Simulation summary

* unsupported (100)-oriented slab of 6 cation layers from the P42/mnm body-centred tetragonal polymorph of AlN, Miller indices referred to a 5.3 × 5.3 × 3.1 Å cell, 2×1 surface cell, 2 H₂O adsorbed per 33 Å² cell on each surface: r²SCAN+rVV10 (remark: not checked against measurements) mean bond length in cation plane 1 from each surface, averaged over both sides 1.857 Å, mean bond length in cation plane 2 from each surface, averaged over both sides 1.884 Å, mean bond length in cation plane 3 from each surface, averaged over both sides 1.883 Å
* Pt-Al compound PtAl₂ (Fm3̄m), cubic fluorite phase, [210] tensile loading, zero lateral and shear stresses: DFT-PBEsol (remark: past the first instability in r2SCAN) true tensile stress σ at ε = 10% 10.6 GPa, true tensile stress σ at ε = 12.5% 12.8 GPa, true tensile stress σ at ε = 15% 15.2 GPa, true tensile stress σ at ε = 17.5% 17.7 GPa, true tensile stress σ at ε = 20% 20.1 GPa, true tensile stress σ at ε = 22.5% 22.1 GPa
* indium zinc oxide (amorphous, 5 In per 1 Zn), O atom (bonded to 4 In; 2.63 Å from the defect) at an O vacancy holding two H (charge 0; as two H on metals; the missing O was bonded to 3 In; nearest metals In at 1.8 Å, In at 2.2 Å, In at 2.3 Å, In at 3.1 Å and In at 3.3 Å): HSE06 on r²SCAN geometries (remark: such values missed their lab check; a learned potential made the glass; includes a lasting rearrangement of the glass) C_Q(¹⁷O) 2.09 MHz
* isolated Bi atom on 2×1-reconstructed Si(100) with each dimer atom capped by one H: HSE06//r²SCAN+rVV10 (remark: the same calculation in r2SCAN+rVV10 missed its lab check on barriers) surface migration energy by the hopping mechanism, easiest direction 1.904 eV
* N₂H₄* dissociation to NH₂NH* + H* on CH₂CHCHCH₂/Ru(0001) with 2.0 CH₂CHCHCH₂ species/nm², A = 1.02 nm²: rev-vdW-DF2 (remark: not checked against measurements) ΔE_rxn (species adsorbed separately) -0.78 eV
* 4H-SiC(0001) with a single hydrogen atom chemisorbed on each first-layer Si atom, etch step (*C)3Si(OH) + H2O(g) → (*C)2Si(OH)2 + *CH (H2O breaking the Si-C back bond), in-plane cell area of 0.98 nm²: HSE06-D3(BJ)//r²SCAN+rVV10 (remark: on the hexagonally stacked one of this polytype's two terraces) theoretical electronic gap of the starting thin slab model, counting surface states 3.42 eV, slab valence band maximum (VBM) including surface states, relative to vacuum, before reaction -6.41 eV, E_LUMO (slab, before reaction, vs. vacuum) -2.99 eV, theoretical Eg of the thin slab at the TS, surface states included 3.37 eV, theoretical post-reaction thin-slab bandgap (products adsorbed, surface states included) 3.38 eV
* ordered AlSb₀.₅As₀.₅ (P4̄m2), substitutional gallium impurity at the aluminum site (GaAl), ordered alloy: hybrid DFT (HSE06) stable dopant charge state q (the only one) 0.00 e
* reactant complex of the gas-phase protolysis Hf(N(CH3)2)3Cp + N2H4 → Hf(N(CH3)2)3(NH2NH) + CpH, multiplicity = 1: ωB97X-D3(BJ) Hf–C distance (bond broken in the reaction) 2.51 Å, Mayer bond order of the reaction's scissile Hf–C bond 1.70, H–N distance (bond broken in the reaction) 1.01 Å, Mayer bond order of the reaction's scissile H–N bond 0.95, separation of the hafnium and nitrogen atoms between which the reaction forms a bond 2.52 Å, Mayer bond order of the Hf–N bond formed in the reaction 0.36
* hmds⁻ + AsH₂ channel of dissociative electron attachment to gaseous AsH₂(hmds), hmds: bis(trimethylsilyl)amido: ωB97M-V//ωB97X-D3(BJ) (remark: not checked against measurements) thermodynamic threshold energy at 0 K 0.30 eV
* zinc-blende GaAs (F4̄3m), substitutional carbon impurity at the arsenic site adjacent to gallium on the arsenic site (CAs–GaAs), charge 0, spin 1/2, about Cs symmetry, nucleus: As with 4 Ga at 2.46 to 2.48 Å, 3.79 Å from the atom with the most spin, mean of 2 alike: r²SCAN on HSE06 geometries (remark: probably depends on the cell's size; the isotropic part lacks core polarization; in a test radical the isotropic part was over 25% off the all-electron value) ⁷⁵As isotropic hfcc 26.0 MHz, b(⁷⁵As) (anisotropic hf term, A∥ = a + 2b) 10.8 MHz
* interstitial H in non-crystalline InGaZnO₄, charge +1 (hydroxyl), O–Zn bond lengths 2.03 and 2.07 Å, O–In 2.35 Å, H to next O 2.41 Å: DFT (r2SCAN) (remark: a learned potential made the glass; this method's wavenumbers just missed their lab check) O-H stretching frequency in the harmonic approximation 3677 cm-1, d_O-H 0.970 Å, Bader charge of H 0.58 e
* aqueous conversion of [Ce(H2P2O7)(H2O)7]⁺ (capped square antiprismatic, doublet, ligand bound by 2 phosphoryl O, protonated at phosphoryl O ×2) to [Ce(H2P2O7)(H2O)7]⁺ (dodecahedral, doublet, ligand bound by 1 phosphoryl O, protonated at phosphoryl O ×2), ligand, in any protonation state: pyrophosphate: PBE0-D3(BJ)/SMD//B3LYP-D4 with no outer waters (remark: not checked against measurements) ΔG⦵ at 25 °C 4.1 kJ mol⁻¹